Calculated properties

Crystal & Space group & Case & Method & Remark & Result \\
\hline
GaMgN & P4/nmm & neutral hydrogen interstitial defect, 24-site supercell, all Δμ = 0 relative to the elemental phases & PET-OMat-S (machine-learned potential) & - & formation energy 0.25 eV \\
ZrO2 (zirconia) & - & film with its surfaces parallel to the (010) planes, t ≈ 8 Å, outermost Zr atoms replaced with Sn & DFT-PBE & - & calculated smallest direct gap 1.812 eV \\
(11-20) ordered PbS0.5Te0.5 surface & R-3m & 4.4 Å thick film & WC & - & ionization potential 4.75 eV \\
Cs2FGaH5Li & Cm & - & DFT (LDA) & - & hole mass (harmonic mean over directions) 0.747 m_e \\
LaThIr6B4 & P6/mmm & - & DFT-PBEsol & doubtful & energy of mixing from ThIr3B2 and LaIr3B2 in the P6/mmm structure -2.621 meV/atom \\
(110) AlSc2Zn surface & Fm-3m & 7.1 Å thick film & DFT-PBEsol & - & work function 4.00 eV \\
ordered In0.5Ga0.5Se & P3m1 & isolated sheet, 3-layer-thick film & PBE+D3(BJ) & - & calculated smallest direct gap 0.865 eV \\
(100) CGeSn2 surface & Pmn21 & 7.8 Å thick film & DFT-PBEsol & - & electron affinity 4.16 eV \\